DFT results

PBEsol run on Cd2Bi2S4IBr [No. 8] finished: reciprocal of the direction-averaged inverse hole effective mass = 1.101 m0, mixing energy relative to CdBiS2Br and CdBiS2I in the C2/m structure = -1.109 meV per atom
LDA run on Cd9ZnHg2S12 [No. 8] finished: reciprocal of the direction-averaged inverse hole effective mass = 0.234 m0
PBEsol run on Ga10SbP7As2 [Pm] finished: reciprocal of the direction-averaged inverse hole effective mass = 0.202 m0, mixing energy relative to Ga5P4As and Ga5Sb4As in the R3m structure = 21.22 meV per atom
PBE run on Sc2InGaO6 [No. 146] finished: reciprocal of the direction-averaged inverse hole effective mass = 1.841 m0